First-principles data

Compound & Case & Theory & Remark & Result \\
\hline
N_O defect in a-In-Ga-O (In/Ga = 2/1) & O site with Ga–O = 1.85 Å and In–O = 2.07, 2.11 Å before defect formation & DD-PBE0 & a learned potential made the glass; not checked against measurements, and a related check on crystals missed; one site in one model; may include the glass's own relaxation & trap depth E$_{c}$ − E$_{t}$ (+1/-1) 1.19 eV; trap level E$_{t}$ − E$_{v}$ (+1/-1) 2.10 eV \\
N on O's site in amorphous In-Ga-Zn oxide (In:Ga:Zn = 3:1:2) & at an O site originally bonded to Zn at 1.93 Å, In at 2.17 Å, Zn at 2.22 Å, In at 2.26 Å & HSE06 & a learned potential made the glass; not checked against measurements, and a related check on crystals missed; a single hole may be bound too weakly; one site in one model & donor ionization energy (+1/0) 0.48 eV; trap depth E$_{c}$ − E$_{t}$ (0/-1) 0.39 eV; trap level E$_{t}$ − E$_{v}$ (+1/0) 1.53 eV; acceptor ionization energy (0/-1) 1.62 eV \\
a-In$_{2}$O$_{3}$:O_i & site where the 0 charge state forms a peroxide anion, each O coordinated to two In, at 2.12 and 2.20 Å for one O and 2.17 and 2.21 Å for the other & HSE06 & a learned potential made the glass; not checked against measurements, and a related check on crystals missed; a single hole may be bound too weakly; one site in one model & trap depth E$_{c}$ − E$_{t}$ (0/-1) -0.18 eV; trap depth E$_{c}$ − E$_{t}$ (-1/-2) 0.64 eV; acceptor ionization energy (0/-1) 2.22 eV; trap level E$_{t}$ − E$_{v}$ (-1/-2) 1.40 eV \\
interstitial O in loosely packed, low-density amorphous InGaZnO$_{4}$ (5.24 g/cm³) & peroxide-type site, coordination in charge state 0: O_a (Zn 2.11 Å, In 2.21 Å), O_b (Ga 1.90 Å, In 2.25 Å) & DD-PBE0 & a learned potential made the glass; not checked against measurements, and a related check on crystals missed; one site in one model & trap depth E$_{c}$ − E$_{t}$ (0/-2) 1.47 eV; trap level E$_{t}$ − E$_{v}$ (0/-2) 2.13 eV \\